{"formula": "non-crystalline InGaZnO4 formed by cooling at 270 kelvin per picosecond", "case": "Zn atom (neighbours O at 1.93, 1.94, 1.97 and 2.11 Å; nearest metal Ga at 3.08 Å; 2.49 Å from the defect) at interstitial H (charge +1; as a hydroxyl; nearest metals Zn at 2.5 Å, Zn at 2.5 Å, In at 2.7 Å, Ga at 3.0 Å and Ga at 3.0 Å)", "xc": "HSE06 ΔSCF on r2SCAN geometries", "remark": "not checked against measurements; a learned potential made the glass; without the cell's charged background, about 0.2 eV higher per unit of positive charge", "core-level Zn 2p binding-energy shift (relative to its element's mean in the defect-free film) [eV]": 0.48}